1. trigonal WMo2S5Te (space group P3m1, No. 156), substitutional Se impurity at the Te site (Se_Te), 1 in 7: r²SCAN+rVV10 unit-cell parameter a 3.223 angstrom, cell length c 19.09 angstrom, average distance from the dopant site to its 3 nearest neighbors 2.509 angstrom, ΔV_atom/V_atom -0.323 %
2. tetragonal V6Ga2C (space group I4/mmm, No. 139): r²SCAN unit-cell parameter a 5.750 angstrom, cell length c 6.926 angstrom
3. Pb2MgGeSe4 (space group Pmm2): HSE06 unit-cell parameter a 4.085 angstrom, unit-cell edge length b 5.942 angstrom, cell length c 8.401 angstrom, density 6.737 g/cm³, mean distance to the closest neighbouring atom 2.817 angstrom, mean interatomic distance between selenium and its 6 nearest neighbouring atoms 2.949 angstrom
4. triclinic Sr3LaTa2Fe2O12 (space group P1, No. 1): r²SCAN unit-cell parameter a 5.629 angstrom, unit-cell edge length b 5.639 angstrom, cell length c 7.984 angstrom
5. RbMgCl3 (space group Pm-3m), Pb substituting for Mg, 1 in 7: r²SCAN unit-cell parameter a 5.099 angstrom, average distance from the dopant site to its 6 nearest neighbors 2.780 angstrom, ΔV_atom/V_atom 5.716 %
6. trigonal K3H2F (space group P-3m1, No. 164): HSE06 unit-cell parameter a 3.924 angstrom, cell length c 9.633 angstrom, density 1.788 g/cm³, mean distance to the closest neighbouring atom 2.764 angstrom, mean interatomic distance between fluorine and its 6 nearest neighbouring atoms 2.723 angstrom
7. orthorhombic MgZn3Sn2O8 (space group Imm2, No. 44), substitutional Cu impurity at the Zn site (Cu_Zn) (6-fold site), 1 in 6: r²SCAN unit-cell parameter a 5.973 angstrom, unit-cell edge length b 6.195 angstrom, cell length c 8.788 angstrom, average distance from the dopant site to its 6 nearest neighbors 2.122 angstrom, ΔV_atom/V_atom -0.100 %
8. Sb4S3SeTe2 (space group Cm), Bi substituting for Sb (next to 6 Te), 1 in 12: rVV10 unit-cell parameter a 7.185 angstrom, unit-cell edge length b 4.145 angstrom, cell length c 19.30 angstrom, average distance from the dopant site to its 6 nearest neighbors 3.162 angstrom, ΔV_atom/V_atom 0.516 %
9. TiNiC (space group P-62m), B substituting for C (next to 3 Ni and 6 Ti), 1 in 9: r²SCAN unit-cell parameter a 5.646 angstrom, cell length c 3.177 angstrom, average distance from the dopant site to its 9 nearest neighbors 2.283 angstrom, ΔV_atom/V_atom 0.870 %
10. triclinic CuCo2As2O8 (space group P-1, No. 2): HSE06 unit-cell parameter a 5.068 angstrom, unit-cell edge length b 5.343 angstrom, cell length c 6.716 angstrom, density 4.794 g/cm³, mean distance to the closest neighbouring atom 1.747 angstrom, shortest interatomic distance d_min 1.660 angstrom
11. hexagonal dihafnium sulfide (space group P63/mmc, No. 194), substitutional Mo impurity at the Hf site (Mo_Hf), 1 in 16: r²SCAN unit-cell parameter a 3.347 angstrom, cell length c 11.72 angstrom, average distance from the dopant site to its 3 nearest neighbors 2.496 angstrom, ΔV_atom/V_atom -1.600 %
12. cubic LiNbOsSn (space group F-43m, No. 216), substitutional Al impurity at the Sn site (Al_Sn), 12.5% Al: r²SCAN unit-cell parameter a 6.309 angstrom, average distance from the dopant site to its 8 nearest neighbors 2.681 angstrom, ΔV_atom/V_atom -0.991 %
13. tetragonal cesium sodium iron chloride (space group I4/mmm, No. 139), substitutional Se impurity at the Cl site (Se_Cl), 1 in 18: r²SCAN unit-cell parameter a 7.339 angstrom, cell length c 10.37 angstrom, mean nearest-neighbor distance d_NN of the dopant site 2.214 angstrom, ΔV_atom/V_atom 0.368 %
14. tetragonal Rb2CrH5 (space group P4/mmm, No. 123), substitutional Cd impurity at the Cr site (Cd_Cr), 1 in 4: HSE06 (remark: not the ground state) unit-cell parameter a 6.237 angstrom, cell length c 3.858 angstrom, average distance from the dopant site to its 6 nearest neighbors 1.967 angstrom, ΔV_atom/V_atom 3.157 %
15. Al7As5Sb2 (space group I-4m2): r²SCAN unit-cell parameter a 4.119 angstrom, cell length c 40.69 angstrom
16. monoclinic Sr4GeTeI2 (space group P2/m, No. 10), substitutional P impurity at the Ge site (P_Ge), 1 in 4: r²SCAN unit-cell parameter a 8.255 angstrom, unit-cell edge length b 4.701 angstrom, cell length c 8.301 angstrom, average distance from the dopant site to its 6 nearest neighbors 3.066 angstrom, ΔV_atom/V_atom -2.245 %
17. tetragonal AuAl8 (space group I4/mmm, No. 139): r²SCAN unit-cell parameter a 8.489 angstrom, cell length c 3.976 angstrom, density 4.785 g/cm³, mean distance to the closest neighbouring atom 2.816 angstrom, shortest interatomic distance d_min 2.813 angstrom
18. Zr6IrTe2 (space group P-62m): r²SCAN unit-cell parameter a 7.821 angstrom, cell length c 3.705 angstrom, density 8.416 g/cm³, mean distance to the closest neighbouring atom 2.860 angstrom, mean interatomic distance between tellurium and its 9 nearest neighbouring atoms 3.006 angstrom
19. Rb2Ag2ZrSe2Te2 (space group C2), K substituting for Rb, 1 in 8: r²SCAN unit-cell parameter a 6.397 angstrom, unit-cell edge length b 14.48 angstrom, cell length c 6.389 angstrom, average distance from the dopant site to its 18 nearest neighbors 4.104 angstrom, ΔV_atom/V_atom -0.417 %
20. ScHf2Pt9 (space group P4/mmm), Y substituting for Hf, 1 in 8: r²SCAN unit-cell parameter a 4.004 angstrom, cell length c 12.01 angstrom, average distance from the dopant site to its 12 nearest neighbors 2.879 angstrom, ΔV_atom/V_atom 0.529 %
21. monoclinic silicon diselenide (space group P21/c, No. 14), substitutional I impurity at the Se site (I_Se) (site 2 of 4), 1 in 16: r²SCAN+D3(BJ) unit-cell parameter a 6.528 angstrom, unit-cell edge length b 16.68 angstrom, cell length c 6.221 angstrom, average distance from the dopant site to its 2 nearest neighbors 2.708 angstrom, ΔV_atom/V_atom 2.992 %
22. K2NiF4-type Ca2SiO4 (space group I4/mmm), Ru substituting for Ca, 1 in 10: r²SCAN unit-cell parameter a 3.566 angstrom, cell length c 11.68 angstrom, average distance from the dopant site to its 9 nearest neighbors 2.527 angstrom, ΔV_atom/V_atom -0.283 %
23. cubic NbVF6 (space group Fm-3m, No. 225), substitutional Zr impurity at the Nb site (Zr_Nb), 1 in 4: r²SCAN (remark: not the ground state) unit-cell parameter a 8.070 angstrom, average distance from the dopant site to its 6 nearest neighbors 2.007 angstrom, ΔV_atom/V_atom 1.052 %
24. trigonal RhPt2Ga2 (space group P-3m1, No. 164): r²SCAN unit-cell parameter a 4.138 angstrom, cell length c 5.200 angstrom, density 13.62 g/cm³, mean distance to the closest neighbouring atom 2.521 angstrom, shortest interatomic distance d_min 2.507 angstrom
25. Al4Hf2ZrC6 (space group R3m), N substituting for C (site 2 of 6), 1 in 24: r²SCAN unit-cell parameter a 3.314 angstrom, cell length c 48.92 angstrom, average distance from the dopant site to its 5 nearest neighbors 2.052 angstrom, ΔV_atom/V_atom -0.551 %
26. BeAg2GeS4 (space group I-4), Se substituting for S, 5% Se: HSE06 unit-cell parameter a 5.688 angstrom, cell length c 9.906 angstrom, average distance from the dopant site to its 4 nearest neighbors 2.474 angstrom, ΔV_atom/V_atom 0.762 %
27. orthorhombic Ag3Au (space group Pmmn, No. 59): r²SCAN unit-cell parameter a 4.779 angstrom, unit-cell edge length b 5.802 angstrom, cell length c 5.015 angstrom, density 12.43 g/cm³, mean distance to the closest neighbouring atom 2.882 angstrom, mean interatomic distance between gold and its 12 nearest neighbouring atoms 2.906 angstrom
28. monoclinic Al4B2As3Sb3 (space group Cm, No. 8): r²SCAN unit-cell parameter a 17.45 angstrom, unit-cell edge length b 3.955 angstrom, cell length c 7.998 angstrom, β angle of the conventional unit cell 102.9 degrees
29. monoclinic Hf3ZrC3N (space group Cm, No. 8), substitutional O impurity at the N site (O_N) (next to 3 Hf and 3 Zr), 1 in 6: r²SCAN unit-cell parameter a 5.681 angstrom, unit-cell edge length b 3.280 angstrom, cell length c 21.46 angstrom, average distance from the dopant site to its 6 nearest neighbors 2.398 angstrom, ΔV_atom/V_atom 0.129 %
30. orthorhombic Y2Sc3InN6 (space group Pmmm, No. 47), substitutional Ge impurity at the In site (Ge_In), 1 in 4: r²SCAN unit-cell parameter a 3.299 angstrom, unit-cell edge length b 4.639 angstrom, cell length c 9.980 angstrom, average distance from the dopant site to its 6 nearest neighbors 2.299 angstrom, ΔV_atom/V_atom -0.035 %
31. TiAu2Cu (space group P4/mmm), Pd substituting for Au, 1 in 16: r²SCAN unit-cell parameter a 2.999 angstrom, cell length c 6.941 angstrom, average distance from the dopant site to its 13 nearest neighbors 2.841 angstrom, ΔV_atom/V_atom -0.534 %
32. monoclinic Ru5Al6 (space group C2/m, No. 12), substitutional Ni impurity at the Al site (Ni_Al) (13-fold site), 1 in 18: r²SCAN unit-cell parameter a 7.287 angstrom, unit-cell edge length b 12.47 angstrom, cell length c 4.184 angstrom, average distance from the dopant site to its 13 nearest neighbors 2.733 angstrom, ΔV_atom/V_atom -0.704 %